PBEsol gives a neutral Al monovacancy (site 2 of 2) in Al$_3$Pt$_{12}$Nb (P4/mmm) (32-atom host supercell, chemical potentials taken from the elemental phases) an energy of formation of 3.58 eV.
HSE06 predicts that the (110) surface plane of RuH (ruthenium monohydride) (Fm$\bar{3}$m) (7.0 Å thin film) (remark: doubtful: it includes the strain energy of another functional's geometry) has a surface energy of 2.56 J m-2.
r2SCAN+rVV10 gives the (100) surface of Ru2NiCuAl4 (I4mm) (6.0 Å film) an E$_{vac}$ − E$_F$ of 4.86 eV.
PBEsol predicts that the (11-20) surface of Cr3N (P6322) (9.2 Å film) has a density of states within about 0.2 eV of the Fermi energy of 1.036 states/eV per atom.